Calculated properties

TASK run on KRbSrZn2Se4 (Cm) finished: electron effective mass = 0.55 m₀
LDA run on InSiCN (P3m1) finished: electron effective mass = 0.24 m₀
r2SCAN run on trigonal ScAgS2 (P3m1) finished: electron effective mass = 0.92 m₀
EV93 run on monoclinic Cd2HgSe2S (Cm) finished: electron effective mass = 0.09 m₀
r2SCAN run on tetragonal Zn5Al2S8 (I-4m2) finished: electron effective mass = 0.24 m₀
HSE06 run on Y4N2BrCl5 (Cm) finished: electron effective mass = 1.58 m₀
r²SCAN+D3(BJ)-ATM run on orthorhombic K2TlPO4 (Imm2) (remark: doubtful) finished: electron effective mass = 1.12 m₀
LDA run on orthorhombic K2TeS2 (Cmc2_1) finished: electron effective mass = 0.47 m₀